Computed values

PBEsol on r2SCAN+rVV10 geometries predicts that a freestanding Hf0.5Zr0.5O2 membrane with (001) faces and 6 cation layers, derived from the polar oIII polymorph (Pca2_1) (polar axis c, Hf and Zr in alternate planes, at -1.5% biaxial strain, bare, faces named by its polarization as cut) (remark: not checked against measurements; the film left that phase as it relaxed, and what it became depends on the search) has a (E_slab − N·E_bulk)/(2A), with E_bulk at the same strain as the slab of 1.378 J/m^2, an E − E_bulk(monoclinic P21/c, unstrained) of 442.7 meV per cation and a vacuum level on the side the polarization points toward minus that on the opposite side of 0.00 eV.
r2SCAN on r2SCAN+rVV10 geometries gives a freestanding HfO2 membrane with (011) faces and 8 cation layers, derived from the polar oIII polymorph (Pca2_1) (polar c axis, coverage of 1 HCl per 37 Å² on each face) (remark: not checked against measurements; includes the effect of the field from its faces' net charge; it may have no barrier to the lower form; only metastable) a surface excess energy per unit area relative to the parent crystal and gaseous HCl at 0 K, averaged over both sides of 0.860 J/m^2 and an E − E_ref (ref.: bulk monoclinic P21/c with isolated HCl at 0 K) of 311.0 meV per cation.
one-shot HSE06 on r2SCAN+rVV10 orbitals and geometries gives an unsupported 6-cation-layer ZrO2 (001) slab cleaved from the monoclinic P21/c phase (in-plane cell optimized, areas taken as A0 (as cut), no surface passivation) (remark: not checked against measurements; the film left that phase as it relaxed, and what it became depends on the search) a slab energy in excess of the bulk crystal divided by the total area of both surfaces of 0.977 J/m^2 and a total energy relative to the bulk m-phase (P21/c) of 272.9 meV per cation.